{"formula": "gas-phase ion-pair formation e⁻ + CF3COMe → CF3C(O)CH2⁺ (rearranged) + H⁻ + e⁻", "case": "parent molecule: 1,1,1-trifluoroacetone", "xc": "PBE0-D3(BJ)//ωB97X-D3(BJ)", "remark": "not checked against measurements", "Eth (thermochemical, 0 K) [eV]": 13.01}
{"formula": "GeBr2 + O⁺ + 2e⁻ channel in the electron ionization of gas-phase GeOBr2", "xc": "r2SCAN-D4//ωB97X-D3(BJ)", "remark": "not checked against measurements", "Eth (thermochemical, 0 K) [eV]": 17.21}
{"formula": "gas-phase dissociative electron attachment e⁻ + MoCl3(NMe2) → MoCl3 + NMe2⁻", "xc": "ωB97M-V//ωB97X-D3(BJ)", "remark": "not checked against measurements", "Eth (thermochemical, 0 K) [eV]": 2.30}
{"formula": "gas-phase ion-pair formation e⁻ + HtBu-amd → tBu-amd⁺ (rearranged) + H⁻ + e⁻", "case": "parent molecule: N,N'-di-tert-butylacetamidine", "xc": "PBE0-D3(BJ)//ωB97X-D3(BJ)", "remark": "not checked against measurements", "Eth (thermochemical, 0 K) [eV]": 8.66}
{"formula": "the gas-phase dissociative ionization e⁻ + AuBr2 → AuBr + Br⁺ + 2 e⁻", "xc": "PBE0-D3(BJ)//ωB97X-D3(BJ)", "remark": "not checked against measurements", "Eth (thermochemical, 0 K) [eV]": 14.09}
{"formula": "gas-phase dissociative electron attachment e⁻ + ZrCl4(NHMe2) → ZrCl3(NHMe2)⁻ + Cl", "xc": "B2GP-PLYP-D3(BJ)//ωB97X-D3(BJ)", "remark": "not checked against measurements; a ground state's spin is unsure", "Eth (thermochemical, 0 K) [eV]": 4.10}
{"formula": "dissociation of gas-phase MoO2Cl2(OH2) on electron capture into neutral O and a loose fragment complex of overall formula MoOCl2(OH2)⁻", "xc": "r2SCAN-D4//ωB97X-D3(BJ)", "remark": "not checked against measurements", "Eth (thermochemical, 0 K) [eV]": 4.45}
{"formula": "reaction SnH2Br2(g) + e⁻ → SnH2Br(g) + Br⁻(g)", "xc": "B2GP-PLYP-D3(BJ)//ωB97X-D3(BJ)", "remark": "not checked against measurements", "Eth (thermochemical, 0 K) [eV]": 0.08}
{"formula": "the gas-phase ion-pair formation e⁻ + Ru(C4H6)(CO)2 → Ru(C4H6)(CO)⁻ + CO⁺ + e⁻", "case": "ligand: butadiene", "xc": "r2SCAN-D4//ωB97X-D3(BJ)", "remark": "not checked against measurements", "Eth (thermochemical, 0 K) [eV]": 14.99}
{"formula": "S⁻ formation from gas-phase PS by electron attachment with loss of atomic P", "xc": "r2SCAN-D4//ωB97X-D3(BJ)", "remark": "not checked against measurements", "Eth (thermochemical, 0 K) [eV]": 2.42}
{"formula": "gas-phase dissociative electron attachment e⁻ + Si(iPr)Cl3 → Si(iPr)Cl2⁻ + Cl", "xc": "r2SCAN-D4//ωB97X-D3(BJ)", "remark": "not checked against measurements", "Eth (thermochemical, 0 K) [eV]": 2.65}
{"formula": "gas-phase dissociative electron attachment e⁻ + SnMe3(SiCl3) → SnMe3 + SiCl3⁻", "xc": "ωB97M-V//ωB97X-D3(BJ)", "remark": "not checked against measurements", "Eth (thermochemical, 0 K) [eV]": 0.03}
{"formula": "ionizing electron–Sn(OH)3 collision producing Sn(OH)2 + OH⁺ + 2e in the gas phase", "xc": "CCSD(T)//ωB97X-D3(BJ)", "remark": "not checked against measurements", "Eth (thermochemical, 0 K) [eV]": 14.70}
{"formula": "the gas-phase dissociative electron attachment e⁻ + InCl(OH) → In(OH)⁻ + Cl", "xc": "ωB97M-V//ωB97X-D3(BJ)", "remark": "not checked against measurements", "Eth (thermochemical, 0 K) [eV]": 1.97}
{"formula": "the gas-phase dissociative electron attachment e⁻ + Pt(PF3)3 → Pt(PF3)2⁻ + PF3", "xc": "r2SCAN-D4//ωB97X-D3(BJ)", "remark": "not checked against measurements", "Eth (thermochemical, 0 K) [eV]": 0.25}
{"formula": "the gas-phase ion-pair formation e⁻ + RhCl(PF3)2 → Rh(PF3)2⁺ + Cl⁻ + e⁻", "xc": "ωB97M-V//ωB97X-D3(BJ)", "remark": "not checked against measurements", "Eth (thermochemical, 0 K) [eV]": 7.56}
{"formula": "the gas-phase dissociative ionization e⁻ + TaCl5(py) → TaCl5⁺ + pyridine + 2 e⁻", "case": "py: pyridine", "xc": "B2GP-PLYP-D3(BJ)//ωB97X-D3(BJ)", "remark": "not checked against measurements", "Eth (thermochemical, 0 K) [eV]": 11.66}
{"formula": "polar dissociation of an isolated SnCl2Br2 molecule to SnCl2Br⁺ and Br⁻ by electron impact", "xc": "PBE0-D3(BJ)//ωB97X-D3(BJ)", "remark": "not checked against measurements", "Eth (thermochemical, 0 K) [eV]": 8.23}
{"formula": "gas-phase ion-pair formation e⁻ + BF3(PMe3) → BF2(PMe3)⁺ + F⁻ + e⁻", "xc": "r2SCAN-D4//ωB97X-D3(BJ)", "remark": "not checked against measurements", "Eth (thermochemical, 0 K) [eV]": 8.46}
{"formula": "gas-phase ion-pair formation e⁻ + SiCl(OMe) → SiCl⁺ + OCH3⁻ + e⁻", "xc": "r2SCAN-D4//ωB97X-D3(BJ)", "remark": "not checked against measurements", "Eth (thermochemical, 0 K) [eV]": 10.64}
{"formula": "the gas-phase ion-pair formation e⁻ + InF2Br → InFBr⁺ + F⁻ + e⁻", "xc": "CCSD(T)//ωB97X-D3(BJ)", "remark": "not checked against measurements", "Eth (thermochemical, 0 K) [eV]": 9.47}
{"formula": "formation of the IrCl⁺/NH2⁻ ion pair in electron collisions with free IrCl(NH2) molecules", "xc": "CCSD(T)//ωB97X-D3(BJ)", "remark": "not checked against measurements; a ground state's spin is unsure; spin-contaminated", "Eth (thermochemical, 0 K) [eV]": 11.86}
{"formula": "gas-phase dissociative ionization e⁻ + WCl5(NEtMe) → WCl5⁺ + NEtMe + 2 e⁻", "xc": "ωB97M-V//ωB97X-D3(BJ)", "remark": "not checked against measurements", "Eth (thermochemical, 0 K) [eV]": 10.75}
{"formula": "gas-phase dissociative electron attachment e⁻ + NHiPr → NiPr⁻ + H", "case": "parent molecule: isopropylaminyl radical", "xc": "CCSD(T)//ωB97X-D3(BJ)", "remark": "not checked against measurements", "Eth (thermochemical, 0 K) [eV]": 3.32}
{"formula": "HfF4⁻ formation from gaseous HfF4(OH2) by electron-induced dipolar dissociation with loss of H2O⁺", "xc": "B2GP-PLYP-D3(BJ)//ωB97X-D3(BJ)", "remark": "not checked against measurements", "Eth (thermochemical, 0 K) [eV]": 12.84}
{"formula": "gas-phase dissociative electron attachment e⁻ + LiMe → Li⁻ + CH3", "xc": "ωB97M-V//ωB97X-D3(BJ)", "remark": "not checked against measurements", "Eth (thermochemical, 0 K) [eV]": 1.65}
{"formula": "gas-phase ion-pair formation e⁻ + CF3CH=CHCF3 → CF3CHCH⁻ + CF3⁺ + e⁻", "case": "parent molecule: (E)-1,1,1,4,4,4-hexafluoro-2-butene", "xc": "CCSD(T)//ωB97X-D3(BJ)", "remark": "not checked against measurements", "Eth (thermochemical, 0 K) [eV]": 12.10}
{"formula": "gas-phase ion-pair formation e⁻ + ScCl2(OEt) → ScCl(OEt)⁺ + Cl⁻ + e⁻", "xc": "ωB97M-V//ωB97X-D3(BJ)", "remark": "not checked against measurements", "Eth (thermochemical, 0 K) [eV]": 7.93}
{"formula": "Ga(NH2) + H⁺ + 2e⁻ channel in the electron ionization of gas-phase GaH(NH2)", "xc": "r2SCAN-D4//ωB97X-D3(BJ)", "remark": "not checked against measurements", "Eth (thermochemical, 0 K) [eV]": 15.05}
{"formula": "gas-phase dissociative ionization e⁻ + tBuCHO → (CH3)3CCO⁺ + H + 2 e⁻", "case": "parent molecule: 2,2-dimethylpropanal", "xc": "CCSD(T)//ωB97X-D3(BJ)", "Eth (thermochemical, 0 K) [eV]": 10.22}
{"formula": "the gas-phase ion-pair formation e⁻ + GaClI → GaI⁺ + Cl⁻ + e⁻", "xc": "CCSD(T)//ωB97X-D3(BJ)", "remark": "not checked against measurements", "Eth (thermochemical, 0 K) [eV]": 7.71}
{"formula": "dissociative electron capture by gaseous YOF to give YF⁻ and atomic oxygen", "xc": "PBE0-D3(BJ)//ωB97X-D3(BJ)", "remark": "not checked against measurements", "Eth (thermochemical, 0 K) [eV]": 5.78}